DFT results

With EAM (force field), we obtain for MoWAg2CuAl3 (space group Pm) (2/2 superlattice) a cell volume per atom of 16.4 Å³/atom.
With PET-OMat-S (machine-learned potential), we obtain for Nb2PB (space group P63/mmc) a cell volume per atom of 14.3 Å³/atom.
Calculations on Ti4In (space group Immm) with PBEsol yield a cell volume per atom of 17.5 Å³/atom.
With r²SCAN, we obtain for Ir4SiGe (space group P21/c) (2/2 superlattice) a cell volume per atom of 13.9 Å³/atom.
With r²SCAN, we obtain for TiNbCo4 (space group Pmma) (2/2 superlattice) (remark: doubtful) a cell volume per atom of 12.7 Å³/atom.
Calculations on YbPtSb (space group F-43m) with SevenNet-l3i5 (machine-learned potential) yield a cell volume per atom of 24.2 Å³/atom.
Calculations on Hf3Ti3Te4Se2 (space group R32) (2/2 superlattice) with r²SCAN yield a cell volume per atom of 21.0 Å³/atom.
Calculations on V6PdPt (space group Pm-3) (1/1 superlattice) with r²SCAN yield a cell volume per atom of 13.7 Å³/atom.